According to r2SCAN meta-GGA, Co$_6$Ge$_2$B in Amm2 has a mean Bader charge (Co) of 0.09 e, a mean Bader charge (Ge) of -0.08 e and a mean Bader charge (B) of -0.38 e.

According to r²SCAN+rVV10, Sr$_2$SnS$_4$ in Cmmm has a gap slope with pressure of 15.0 meV/GPa, a calculated gap slope with log volume of -0.66 eV, a calculated least direct gap slope with log volume of -0.66 eV and a hydrostatic bulk modulus of 43.9 GPa.